Q: What does r2SCAN+rVV10 give for orthorhombic Mn<sub>3</sub>TeCl<sub>10</sub> (space group Pnn2)?
A: The bulk modulus is 33 GPa.